| Crystal | Symmetry | System | Functional | Remark | Result | measured |
|---|---|---|---|---|---|---|
| Co2FeAl | #123 | - | HSE06 | - | theoretical band gap 0.00 eV | - |
| Ti3Sn | #221 | ε_biax = +0.8% in the (001) plane | HSE06 | without LO-TO splitting | highest Γ-point phonon frequency 266 1/cm | - |
| CsLiAg2Br4 | I222 | - | r2SCAN | - | E_f -1.25 eV atom⁻¹ | - |
| AuSiAs | #160 | - | PET-OMAD-S (machine-learned potential) | - | G_VRH 34.62 GPa; polycrystalline Young's modulus (Hill) 88.89 GPa; elastic stiffness c11 94.12 GPa; elastic stiffness c12 22.02 GPa; elastic stiffness c13 44.81 GPa; elastic stiffness c33 305.1 GPa | - |
| Ga4SiO8 | #12 | ε_biax = +1.5% in the (001) plane | HSE06 | - | theoretical band gap 4.38 eV | - |
| InHBr2 | #194 | - | r²SCAN+D3(BJ) | - | minimum optical phonon frequency ω_min at the Γ point (imaginary modes negative) 14.88 1/cm | - |
| CsNaAu2F8 | #44 | - | r2SCAN | doubtful: it relaxed to a cell whose proportions differ from the given one's by over 8% | theoretical min. direct gap 2.772 eV | - |
| HgSe | #12 | - | vdW-DF3-opt2 | - | theoretical band gap 0.00 eV | HgSe (F-43m): band gap 0.0 eV (zero-gap material) |